First-principles data

Q: What does r2SCAN give for trigonal TlSbTeO6(11-20) surface (P312) (10.6 Å thin film)?
A: The surface energy is 0.87 J/m^2.

Q: What does r2SCAN give for a (001)-oriented surface of orthorhombic Ca3FeN3 (calcium iron nitride) (Cmcm) (5.0 Å thin film) (remark: doubtful: it includes the strain energy of another functional's geometry)?
A: The surface energy is 0.90 J/m^2.

Q: What does r2SCAN+SOC give for tetragonal intermetallic Ti3Mo2Pt(110) surface (P4/mmm) (8.9 Å thin film) (remark: doubtful: it includes the strain energy of another functional's geometry)?
A: The surface energy is 2.25 J/m^2.

Q: What does BEEF-vdW give for tetragonal Sr2Ti2Bi2OF2(100) surface (I4/mmm) (6.1 Å thin film) (remark: doubtful: it includes the strain energy of another functional's geometry)?
A: The surface energy is 0.83 J/m^2.

Task: estimate the PET-OMAD-S (machine-learned potential) result for the (110) surface of TaNb2As (I-4) (14.5 Å film).
Answer: surface energy 1.84 J/m^2

Q: What does PBEsol give for a (100)-oriented surface of tetragonal SrInN (strontium indium nitride) (P4/nmm) (3.8 Å thin film)?
A: The surface energy is 0.70 J/m^2.

Q: What does r2SCAN give for the (100) surface of Cd5SSe4 (I-4) (4.8 Å film)?
A: The surface energy is 0.56 J/m^2.

Q: What does r2SCAN+SOC give for tetragonal intermetallic Nb5W2(100) surface (I4/mmm) (4.8 Å thin film) (remark: doubtful: it includes the strain energy of another functional's geometry)?
A: The surface energy is 2.90 J/m^2.

Q: What does PET-MAD-S 1.6+D3(BJ) (machine-learned potential) give for a (11-20)-oriented surface of rhombohedral CsAuF6 (cesium gold fluoride) (R-3) (4.0 Å thin film)?
A: The surface energy is 0.18 J/m^2.

Q: What does PBEsol give for orthorhombic intermetallic V4NiGa(100) surface (Cmmm) (5.9 Å thin film)?
A: The surface energy is 2.57 J/m^2.

Task: estimate the LDA result for cubic intermetallic MgScRhPt(110) surface (F-43m) (8.9 Å thin film) (remark: doubtful: it includes the strain energy of another functional's geometry).
Answer: surface energy 1.72 J/m^2

Task: estimate the HSEsol result for a (010)-oriented surface of monoclinic Co2Hf3Ge4 (cobalt hafnium germanide) (C2/m) (6.0 Å thin film) (remark: doubtful: it includes the strain energy of another functional's geometry).
Answer: surface energy 1.56 J/m^2

Q: What does PBEsol give for the (110) surface of PdNiCu (I4mm) (9.4 Å film)?
A: The surface energy is 2.06 J/m^2.

Q: What does r2SCAN+rVV10+SOC give for a (100)-oriented surface of orthorhombic MgHg2S3 (magnesium mercury sulfide) (Cmc21) (18.4 Å thin film) (remark: doubtful: it includes the strain energy of another functional's geometry)?
A: The surface energy is 0.34 J/m^2.

Task: estimate the r2SCAN result for the (010) surface of AgCu5 (Cmmm) (10.9 Å film).
Answer: surface energy 1.79 J/m^2

Q: What does PBEsol give for a (110)-oriented surface of cubic Ba2YMoO6 (barium yttrium molybdenum oxide) (Fm-3m) (11.8 Å thin film)?
A: The surface energy is 1.26 J/m^2.

Task: estimate the PET-MAD-S 1.6 (machine-learned potential) result for trigonal ordered Hf0.5Ti0.5As0.5P0.5(11-20) surface (P-3m1) (3.6 Å thin film).
Answer: surface energy 1.45 J/m^2

Q: What does HSEsol give for orthorhombic intermetallic Fe2Pd7(001) surface (Fmmm) (11.6 Å thin film) (remark: doubtful: it includes the strain energy of another functional's geometry)?
A: The surface energy is 1.90 J/m^2.

Q: What does HSE06 give for a (010)-oriented surface of orthorhombic Li2TlCl3 (lithium thallium chloride) (Immm) (5.1 Å thin film)?
A: The surface energy is 0.07 J/m^2.

Q: What does HSE06 give for the (001) surface of B19 MoRh (Pmma) (14.3 Å film) (remark: doubtful: it includes the strain energy of another functional's geometry)?
A: The surface energy is 2.36 J/m^2.

Q: What does HSE12s give for the (10-11) surface of Pt6Ga8Si (R-3) (11.7 Å film) (remark: doubtful: it includes the strain energy of another functional's geometry)?
A: The surface energy is 1.34 J/m^2.

Q: What does PBEsol give for the (11-20) surface of Ti4CP2N (P-3m1) (4.7 Å film)?
A: The surface energy is 2.43 J/m^2.

Task: estimate the WC result for a (100)-oriented surface of tetragonal CaInAs (calcium indium arsenide) (P4/nmm) (12.5 Å thin film) (remark: doubtful: it includes the strain energy of another functional's geometry).
Answer: surface energy 0.79 J/m^2

Task: estimate the HSE06 result for the (010) surface of Cs2PdAuO4 (Amm2) (13.0 Å film) (remark: doubtful: it includes the strain energy of another functional's geometry).
Answer: surface energy 0.15 J/m^2

Q: What does PBEsol give for tetragonal intermetallic RuIrCuAl(110) surface (P4mm) (4.0 Å thin film)?
A: The surface energy is 2.33 J/m^2.

Q: What does PBEsol give for the (100) surface of Ag3SiTe4 (I-42m) (12.3 Å film) (remark: doubtful: the cells may differ in a second way, such as a distortion that only some of them made, so their differences needn't come from the stated change)?
A: The surface energy is 0.29 J/m^2.

Task: estimate the BEEF-vdW result for Heusler ZrNi2Ga(110) surface (8.5 Å thin film).
Answer: surface energy 1.62 J/m^2

Task: estimate the r2SCAN result for monoclinic Y6PSe3S2(010) surface (C2/m) (5.9 Å thin film).
Answer: surface energy 1.03 J/m^2

Task: estimate the HISS result for a (110)-oriented surface of orthorhombic Ca4AgCuN2 (calcium silver copper nitride) (Amm2) (4.3 Å thin film) (remark: doubtful: it includes the strain energy of another functional's geometry).
Answer: surface energy 1.41 J/m^2

Task: estimate the r2SCAN result for cubic intermetallic YRhPdZn(110) surface (F-43m) (11.4 Å thin film).
Answer: surface energy 1.18 J/m^2

Q: What does vdW-DF2 give for hexagonal Ti4InSiC2(11-20) surface (P-6m2) (6.1 Å thin film) (remark: doubtful: it includes the strain energy of another functional's geometry)?
A: The surface energy is 1.91 J/m^2.

Q: What does r2SCAN+D3(BJ) give for hexagonal ordered CaZnSi0.5Ge0.5(11-20) surface (P-6m2) (4.2 Å thin film)?
A: The surface energy is 1.26 J/m^2.